Simulation summary

crystal, system, functional, remark, result
surface reaction cyclo[CH(SiCl3)CHCHCHCH]* → cyclo[CH(SiCl2)CHCHCHCH]* + Cl* on a C54-TiSi2(111) surface terminated by Si, -, r2SCAN+rVV10//rev-vdW-DF2, the same calculation in rev-vdW-DF2 missed its lab check, Ea from the adsorbed reactant 1.12 eV; ETS relative to the gas-phase reactant 0.34 eV
the reaction MoH(Cp)* → Mo(Cp)* + H* on Mo(321), -, rev-vdW-DF2, this method missed its lab check, Ea from the adsorbed reactant 0.18 eV
RuH(PF2)(PF3)* → RuH(PF3)* + PF2* on Ru(0001), -, RPBE//rev-vdW-DF2, "the barrier may be too low, as DFT didn't follow the whole path; an earlier saddle may be higher", Ea from the adsorbed reactant 0.79 eV
*CH3CH → *CH3C + *H over Ir(111), -, optB88-vdW//rev-vdW-DF2, the same calculation in rev-vdW-DF2 missed its lab check; the saddle is mainly another motion than the bond's breaking, Ea from the adsorbed reactant 0.03 eV
*CH3C(CH)NC(CH3)NC(CH2)CH2 → *CH3C(C)NC(CH3)NC(CH2)CH2 + *H over Cu(111), -, r2SCAN+rVV10//rev-vdW-DF2, the same calculation in rev-vdW-DF2 missed its lab check, Ea from the adsorbed reactant 1.67 eV
RhCl(PF3)* dissociation into RhCl* and PF3* on O-precovered Rh(111) (6.0 O/nm²), lateral cell area: 1.01 nm², optB88-vdW//rev-vdW-DF2, "the same calculation in rev-vdW-DF2 missed its lab check on clean surfaces' barriers; the barrier may be too high, as the path starts above the reactants' lowest state; the layer rearranges into a higher form than its reference, and a lower one may exist; the barrier may be too low, as DFT didn't follow the whole path", "Ea from the adsorbed reactant 0.97 eV; reverse activation barrier from the separately adsorbed products 1.41 eV; ΔEa,app (covered − clean), with gas-phase reference states 1.33 eV"
reaction AlH(EtCp)* → Al(EtCp)* + H* on Al/Ir-terminated IrAl(110), -, rev-vdW-DF2, this method missed its lab check; DFT didn't follow the whole path, Ea from the adsorbed reactant 0.65 eV
Cl elimination from adsorbed cyclo[CH(SiCl3)CHCHCHCH] to adsorbed cyclo[CH(SiCl2)CHCHCHCH] plus adsorbed Cl on the Si-terminated Mo3Si(110) surface, -, rev-vdW-DF2, this method missed its lab check; DFT didn't follow the whole path, Ea from the adsorbed reactant 0.66 eV; ETS relative to the gas-phase reactant -0.17 eV
dissociation of adsorbed CH2OH into adsorbed CHOH and H on Ni/Si-terminated NiSi(010) (b < a < c setting), -, rev-vdW-DF2, this method missed its lab check, Ea from the adsorbed reactant 1.26 eV
the reaction SiH2F* → SiHF* + H* on Si-terminated CoSi2(111), -, r2SCAN+rVV10//rev-vdW-DF2, the same calculation in rev-vdW-DF2 missed its lab check, Ea from the adsorbed reactant 0.04 eV
the reaction Mo(CH3NCH2)(N(CH3)2)3* → Mo(N(CH3)2)3* + CH3NCH2* on Si-terminated tetragonal MoSi2(112), -, rev-vdW-DF2, this method missed its lab check; the saddle has no imaginary mode on a rigid slab; the surface itself rearranges, Ea from the adsorbed reactant 0.63 eV